DFT results

r2SCAN+rVV10 gives a lead atom occupying an arsenic lattice site in α-arsenic tritelluride (4i Wyckoff site, 3 Te neighbours, mean distance 2.67 Å) a dNN(Pb–Te) at q = +1 of 3.05 Å, an off-centre displacement of the Pb atom at charge +1 of 0.83 Å, a dNN(Pb–Te) at q = -1 of 2.99 Å and an off-centre displacement of the Pb atom at charge -1 of 0.52 Å.